First-principles data

ordered Mg0.5Cd0.5O (No. 8); r²SCAN; mean electron mass 0.28 m_e
SrLaSe2 (No. 166); r2SCAN+rVV10; unscreened plasma energy of free electrons 3.80 eV; least unscreened plasma energy over polarisations 3.38 eV; lowest plasmon 1.53 eV; width of clear window above plasmon 0.00 eV; sunlight absorbed by an opaque piece 62 %; daylight through a 10 nm film 83 %
HgPuH2Cl8 (No. 2); r2SCAN+rVV10; electron density of states mass 16 m_e; effective density of conduction states at 300 K 1.7e+21 per cm³; distance to the next conduction band of its spin 0.29 eV; distance to the conduction bottom of the other spin 1.05 eV; hole mass 7.8 m_e; hole density of states mass 5.9 m_e
RbCaCeBr6 (No. 163); r2SCAN+U shifted to the HSE06 gap; refractive index at long wavelengths 1.60; electronic permittivity 2.55; refractive index at 589 nm 1.61; birefringence at long wavelengths 0.013; birefringence at 589 nm 0.014; Abbe number 50
Ag2P2O7 (C2/m); r²SCAN; largest spin moment within a sphere 0.44 μB
CoSbS2 (R-3m); r²SCAN; resistivity times mean free path along worst axis 193 ×10⁻¹⁶ Ω m²
Sr2SnGeSe4 (P2/m); r2SCAN+rVV10; distance to the next valence band 0.72 eV
potassium tetrabromoaluminate (No. 52); r2SCAN+rVV10; distance to the next valence band 0.00 eV